Calculated properties

formula, system, functional, remark, harmonic wavenumber [cm-1], harmonic wavenumber with D in place of H [cm-1]
α-cristobalite SiO2(101) with 4.9 single silanols per nm², "band of the Hf-O stretch of O bonded to Hf and Ti (mixed with the Hf-O stretch of OH bonded to Hf; one mode per cell) at the reacting site after the step Hf-O-H* + Ti(OMe)4 → Hf-O-Ti(OMe)3* + MeOH (earlier: HfCl4 binds at O-H and loses Cl as HCl, then H2O replaces the grafted group's Cl with OH, releasing HCl (three times)), 1.6 nm² cell", r2SCAN+rVV10, "such values missed their lab check in r2SCAN+rVV10; the product may have lower forms; less sure, as it couples to atoms that were held", 489, 471